{"compound": "CCHCHCHCC/Ir(111)", "method": "rev-vdW-DF2", "adsorbate net charge from Bader charge analysis [e]": -0.61, "adsorption-induced work function shift Δφ for a surface area of 1.03 nm² per adsorbate [eV]": -0.92, "ω_max of the adsorbate (harmonic) [1/cm]": 3094}
{"compound": "MoBr3 adsorbed on Mo(110) precovered with 8.0 O per nm²", "system": "1.12 nm² cell", "method": "rev-vdW-DF2", "remark": "the layer rearranges into a higher form than its reference, and a lower one may exist", "adsorbate net charge from Bader charge analysis [e]": -0.53, "adsorption-induced work function change [eV]": -0.31, "ω_max of the adsorbate (harmonic) [1/cm]": 240}
{"compound": "BuOH adsorbed on amorphous SiO2 with 2.1 OSiMe3 and 2.1 OH per nm²", "system": "not dissociated, surface concentration 0.69E14 cm-2", "method": "r2SCAN+rVV10", "remark": "distant slab atoms move, so it may depend on the cell's size; one small patch, and a learned potential made the glass; the surface is metastable, as it has a lower form", "Q_Bader(adsorbate), net [e]": 0.02, "adsorption-induced change in vacuum level, ΔE_vac [eV]": -0.27}
{"compound": "PCl3 adsorbed on Si(100)-(2×1), with one OH and one H on each dimer, and every OH on the same side of the row", "system": "coverage 0.85 per nm², intact", "method": "r2SCAN+rVV10", "remark": "at best metastable, as a reacted form is lower in r2SCAN+rVV10", "Q_Bader(adsorbate), net [e]": -0.01, "adsorption-induced change in vacuum level, ΔE_vac [eV]": 0.24}